First-principles data

Q: What does HSE06 hybrid DFT give for HfCu4Te4 (space group P-43m)?
A: The computed electronic band gap is 2.1 eV.

Task: estimate the HSE06 hybrid DFT result for Ta2AgF12 (space group P-1).
Answer: computed electronic band gap 3.2 eV

Q: What does HSE06 hybrid DFT give for CaCs4F6 (space group R-3c)?
A: The computed electronic band gap is 7.6 eV.

Task: estimate the HSE06 hybrid DFT result for Nd3HoO6 (space group R-3) (remark: 4f levels left out).
Answer: computed electronic band gap 5.5 eV